{"compound": "hexagonal Gd₂O₃", "space_group": "P3̄m1", "measured": "Gd2O3 (Ia-3): density = 7.4 g/cm³ (approximate)", "method": "PBEsol", "lattice parameter a [Å]": 3.705, "cell parameter along the c axis [Å]": 5.833, "theoretical density [g/cc]": 8.679, "mean nearest-neighbour (NN) spacing [Å]": 2.299}
{"compound": "Sr2AsF", "space_group": "P4/mmm", "system": "-2% biaxial strain in the (001) plane", "method": "PBEsol", "remark": "doubtful", "strain energy Es [meV per atom]": 10.31}
{"compound": "cubic NiHgF₃", "space_group": "Pm3̄m", "system": "FM ordering", "method": "SCAN", "net magnetic moment μ [μ_B/atom]": 0.39}
{"compound": "trigonal InAl₂P₃", "space_group": "P3m1", "system": "at 6 GPa", "method": "GW (G0W0 from LDA)", "calculated lowest direct band-gap energy E_dir [eV]": 2.749}
{"compound": "BaAlPb", "space_group": "P-6m2", "method": "PET-MAD-S 1.6 (machine-learned potential)", "remark": "without LO-TO splitting", "top zone-centre optical mode [cm^-1]": 258}
{"compound": "hexagonal ThPd₂H₂", "space_group": "P6/mmm", "system": "lattice fixed to that of ThNi₂H₂", "method": "SevenNet-0 (machine-learned potential)", "remark": "without LO-TO splitting", "top zone-centre optical mode [cm^-1]": 1322}
{"compound": "orthorhombic AuCuSn₈", "space_group": "C222", "system": "[100]–[001] shear strain: +1.5%", "method": "r²SCAN", "mean nearest-neighbour (NN) spacing [Å]": 2.795, "shortest Sn–neighbor distance in the first coordination shell [Å]": 2.768, "longest Sn–neighbour distance in the first coordination sphere [Å]": 3.153}
{"compound": "tetragonal Pb₃Hf₂TiO₉", "space_group": "P4/mmm", "method": "MACE-MPA-0 (machine-learned potential)", "mean atomic volume [A^3/atom]": 13.8}
{"compound": "In2AlAs3", "space_group": "P3m1", "system": "-3.6% uniaxial strain along [11-20], other dimensions held", "method": "PBEsol", "strain energy Es [meV per atom]": 12.67, "uniaxial tensile stress (negative in compression) [GPa]": -4.200}
{"compound": "monoclinic Sn₂Si₄C₅Ge", "space_group": "Pm", "system": "-0.5% axial strain in the [100] direction", "method": "LDA", "average DOS within approximately ±0.4 eV of the Fermi level [states/eV per atom]": 0.082}
{"compound": "MgO", "space_group": "F-43m", "measured": "MgO (phase not stated): band gap = 7.8 eV (bulk value, approximate)", "method": "HSE06@PBE", "calculated energy band gap [eV]": 5.21}
{"compound": "hexagonal Hf₃Si₃N₈", "space_group": "P6̄", "method": "HSE06", "calculated lowest direct band-gap energy E_dir [eV]": 3.559}
{"compound": "trigonal Ge₂Ga₂S₅", "space_group": "P3̄m1", "method": "PW91", "average DOS within approximately ±0.2 eV of the Fermi level [states/eV per atom]": 0.094}
{"compound": "trigonal Ti₂Si₃C₅", "space_group": "P3m1", "system": "at 20 GPa", "method": "PBEsol", "remark": "doubtful", "⟨ε∞⟩": 11.84, "directionally averaged long-wavelength refractive index": 3.442}
{"compound": "trigonal GeSSe", "space_group": "P3m1", "method": "r2SCAN+D3(BJ)", "mean atomic volume [A^3/atom]": 21.2}
{"compound": "MgZnO2", "space_group": "R3m", "system": "+2.4% biaxial strain in the (0001) plane", "method": "r²SCAN", "remark": "doubtful", "hole effective mass (harmonic mean over directions) [m0]": 0.777}
{"compound": "orthorhombic TiTaHfAl₉", "space_group": "Fmm2", "method": "PBE", "theoretical density [g/cc]": 5.485, "mean nearest-neighbour (NN) spacing [Å]": 2.720, "lattice parameter a [Å]": 5.484, "lattice parameter b [Å]": 8.719, "cell parameter along the c axis [Å]": 16.46, "avg. NN distance at the Hf site (12 neighbors) [Å]": 2.873}
{"compound": "orthorhombic Ge₃Si₇", "space_group": "Imm2", "system": "(001) plane strained biaxially by +0.8%", "method": "Tersoff (force field)", "mean atomic volume [A^3/atom]": 20.9}
{"compound": "RuCo2Ni2Si10", "space_group": "R3m", "method": "PBEsol", "mean atomic volume [A^3/atom]": 13.1}
{"compound": "Zn2SeTe", "space_group": "P3m1", "method": "PBE", "lattice parameter a [Å]": 4.208, "cell parameter along the c axis [Å]": 6.911, "theoretical density [g/cc]": 5.285, "mean nearest-neighbour (NN) spacing [Å]": 2.533}
{"compound": "orthorhombic TiVGe₄", "space_group": "F222", "system": "(001) plane strained biaxially by -0.8%", "method": "PET-OMAD-S (machine-learned potential)", "strain energy Es [meV per atom]": 1.424, "average in-plane stress (tensile positive) [GPa]": -1.962}
{"compound": "orthorhombic HfSnO₄", "space_group": "Cmmm", "system": "-1.5% axial strain in the [010] direction", "method": "PBE", "remark": "doubtful", "shortest O–neighbor distance in the first coordination shell [Å]": 2.075, "longest O–neighbour distance in the first coordination sphere [Å]": 2.096}
{"compound": "In3GaP2As2", "space_group": "Cm", "method": "WC", "mean atomic volume [A^3/atom]": 25.8}
{"compound": "hexagonal MoSeTe", "space_group": "P6̄m2", "method": "HSE06@PBE", "calculated energy band gap [eV]": 1.08}